## Hf2PtSe4Te2, I substituting for Te (next to 2 Hf and 1 Pt) in a sheet, 1 in 10
DFT (PBEsol) results
remark: doubtful
vacuum work function: 4.99 eV

## WIr, (110)-oriented film, about 8 Å thick ({100} on the underlying cubic axes), with Co for the outermost Ir
r2SCAN meta-GGA results
remark: doubtful
vacuum work function: 4.27 eV

## MgSc4Ag (space group P4/mmm), (110) surface, 9.2 Å film
DFT (PBEsol) results
vacuum work function: 3.28 eV

## L1₂-ordered Pd3Ag, (111) surface, 4.5 Å film
rMS-RPBEl results
vacuum work function: 4.84 eV

## RhNiCu2 (space group C2/m), (010) surface, 6.4 Å film
HSE06 hybrid DFT results
remark: doubtful
vacuum work function: 4.40 eV

## orthorhombic TaRh2 (space group Pnma), (001) surface, 16.5 Å film
HSE06 hybrid DFT results
vacuum work function: 4.28 eV

## monoclinic Hf2TaS4Se2 (space group C2/m), atomically thin sheet, 2 layers
r2SCAN+D3(BJ) results
vacuum work function: 5.21 eV

## orthorhombic NbWMo2 (space group Immm), (010) surface, 9.0 Å film
r2SCAN+rVV10 results
vacuum work function: 4.68 eV

## orthorhombic Mg4La2PtPd (space group Amm2), (010) surface, 6.4 Å film
HSE06 hybrid DFT results
vacuum work function: 3.20 eV

## orthorhombic CaNiIn2 (space group Cmcm), (001) surface, 7.5 Å film
r2SCAN+rVV10 results
vacuum work function: 4.01 eV

## Zr3Au (space group P4/mmm), (110) surface, 9.0 Å film
HSE06 hybrid DFT results
vacuum work function: 3.83 eV

## tetragonal CoPtNi3 (space group I4mm), (110) surface, 7.3 Å film
r2SCAN meta-GGA results
vacuum work function: 4.96 eV

## η-AuSn4 (space group Ccce), (001) surface, 6.5 Å film
optB88-vdW results
vacuum work function: 4.20 eV

## monoclinic IrAsTe (space group P21/c), (110) surface, 13.1 Å film
DFT-LDA results
vacuum work function: 4.87 eV

## tetragonal Hf5NbIn2 (space group I4/mmm), (100) surface, 6.5 Å film
DFT (PBEsol) results
vacuum work function: 4.09 eV

## monoclinic vanadium tetraphosphide (space group C2/m), (001) surface, 14.6 Å film
DFT-LDA results
vacuum work function: 5.39 eV

## Ag9Cu (space group P4/m), (110) surface, 13.5 Å film
DFT (PBEsol) results
vacuum work function: 4.21 eV

## orthorhombic titanium(III) oxychloride (space group Pmmn), atomically thin sheet, 2 layers
r2SCAN+D3(BJ) results
vacuum work function: 5.15 eV

## tetragonal TaVSi (space group P4/nmm), (100) surface, 15.8 Å film
r2SCAN+SOC results
vacuum work function: 4.40 eV

## rhombohedral Sc2Pd3Sn2 (space group R3m), (11-20) surface, 9.1 Å film
HISS results
vacuum work function: 4.03 eV

## rhombohedral Sc4PdCu2Ga (space group R-3m), (10-10) surface, 6.6 Å film
HSE06 hybrid DFT results
vacuum work function: 3.34 eV

## tetragonal RhAuIn4 (space group P4/mmm), (101) surface, 14.8 Å film
r2SCAN meta-GGA results
vacuum work function: 4.16 eV

## Rb2MnCu2Te4, (110)-oriented film, about 8 Å thick (on the ordered crystal's own axes)
SOGGA results
vacuum work function: 4.12 eV

## rhombohedral ZrPd4Al3 (space group R-3m), (10-10) surface, 5.0 Å film
HSE06 hybrid DFT results
vacuum work function: 4.36 eV

## ZrMoSe4, Bi dopant on a Se site (next to 2 Mo and 1 Zr) in a sheet, 1 in 24
MS-B86bl results
remark: doubtful: a missing or small moment may come from starting with too little spin, or none
vacuum work function: 5.50 eV

## monoclinic Ti2V2C3 (space group C2/m), (001) surface, 14.8 Å film
r2SCAN meta-GGA results
remark: doubtful
vacuum work function: 3.77 eV

## rhombohedral V6Mo (space group R-3), (11-20) surface, 16.7 Å film
vdW-DF-cx results
vacuum work function: 4.25 eV

## hexagonal YAuSi (space group P-6m2), (11-20) surface, 6.4 Å film
r2SCAN+SOC results
vacuum work function: 4.19 eV

## tetragonal Pt3Zn2 (space group P4/mmm), (110) surface, 7.9 Å film
HSE06 hybrid DFT results
vacuum work function: 4.94 eV

## orthorhombic Ti2MoGe2Si4 (space group C222), (001) surface, 19.6 Å film
mBEEF results
vacuum work function: 3.93 eV

## tetragonal WRu3Al2 (space group P4/mmm), (101) surface, 11.4 Å film
HSE06 hybrid DFT results
vacuum work function: 4.11 eV

## Y5CuTe4 (space group I4/m), (110) surface, 13.4 Å film
DFT (PBEsol) results
vacuum work function: 3.47 eV